Compound & Space group & Functional & Result \\
\hline
magnesium zinc fluoride Mg$_{3}$Zn$_{2}$F$_{10}$ & C2/m & r²SCAN & calculated smallest direct gap 5.63 eV \\
MgAl2Te4 & R-3m & r2SCAN+rVV10 & calculated smallest direct gap 1.16 eV \\
Ge$_{2}$ON$_{2}$ & Cmc2$_{1}$ & HSE06 & calculated smallest direct gap 4.53 eV; ρ 4.52 g cm⁻³; decomposition energy ΔE$_{d}$ (compound minus competing phases) -17 meV/atom \\